A loss peak (mostly the O-H stretch of weakly hydrogen-bonded OH bonded to Si) in the infrared difference spectrum (after less before, reacting groups only, field normal to the surface, 20 cm-1 line width) of the step O-H* + O-MoOCl3* → (O)2MoOCl2* + HCl (earlier: MoOCl4 binds at O-H and loses Cl as HCl) on amorphous SiO2 with 4.1 OH/nm² (1.5 nm² cell) was studied in r2SCAN+rVV10 (remark: such values missed their lab check in r2SCAN+rVV10; one small patch, and a learned potential made the glass; the product may have lower forms), where its harmonic vibrational wavenumber ν̃ equals 3737 cm⁻¹.